At the r²SCAN+rVV10 level, the (101) surface of Ag4Cu (P4/mmm) (8.4 Å film) shows a surface energy per unit area of 1.42 J/m2.

According to PET-OMat-S (machine-learned potential), La3Si2C2(100) (I4/mmm) (thickness t = 9.5 Å) has a surface energy per unit area of 0.96 J/m2.

According to r²SCAN+D3(BJ)-ATM+SOC, HgCd2Te3(100) (Imm2) (thickness t = 9.2 Å) (remark: doubtful: it includes the strain energy of another functional's geometry) has a surface energy per unit area of 0.31 J/m2.

At the PET-OMAD-S (machine-learned potential) level, TiScN(100) (Pnma) (thickness t = 5.3 Å) (remark: doubtful: the cells may differ in a second way, such as a distortion that only some of them made, so their differences needn't come from the stated change) shows a surface energy per unit area of 1.65 J/m2.

According to PBEsol, PdLaSi(100) (I41md) (thickness t = 8.5 Å) has a surface energy per unit area of 1.36 J/m2.

According to LDA, the (11-20) surface of B4PAs2Sb (R3m) (5.1 Å film) (remark: doubtful: it includes the strain energy of another functional's geometry) has a surface energy per unit area of 1.66 J/m2.

According to HSE06, the (100) surface of Ga3N2P (Imm2) (8.5 Å film) has a surface energy per unit area of 0.99 J/m2.

At the r²SCAN+SOC level, Sn2AuPdSr(100) (P4/nmm) (thickness t = 4.7 Å) (remark: doubtful: it includes the strain energy of another functional's geometry) shows a surface energy per unit area of 0.76 J/m2.